Na$_{2}$GeReO$_{6}$ (P2$_{1}$/c, No. 14) by r2SCAN => crystal density 6.43 g/cm3, E$_{hull}$ (compound itself excluded from the hull) 121 meV atom⁻¹, cohesive energy 4.87 eV atom⁻¹, electronic density of states at the Fermi level N(E$_{F}$) 0.14 per eV per atom
La2GaSi2 (Immm) by r2SCAN => crystal density 5.64 g/cm3, cohesive energy 4.64 eV atom⁻¹, electronic density of states at the Fermi level N(E$_{F}$) 0.52 per eV per atom